Simulation summary

Q: What does r2SCAN give for ordered Hf0.5Ti0.5B2 in P6/mmm (+3.6% [0001] uniaxial strain)?
A: The cell parameter a is 3.066 angstrom, the unit-cell edge length c is 6.950 angstrom, the theoretical density is 7.910 g/cm3, the average nearest-neighbour interatomic distance is 2.007 angstrom, the smallest first-neighbour distance of boron is 1.770 angstrom and the longest B–X distance (X = first-shell neighbor) is 1.770 angstrom.

Q: What does PBE give for Ga5NP3As in Cm?
A: The enthalpy of formation is -0.30 eV per atom.